Calculated properties

Formula & Symmetry & System & Theory & Remark & Substitution energy E_sub [eV] \\
\hline
C15 Al₂Ca & Fd-3m, no. 227 & Pb dopant on an Al site (Pb_Al), 1 in 16 & DFT (PBEsol) & doubtful: it includes the strain energy of another functional's geometry & 0.28 \\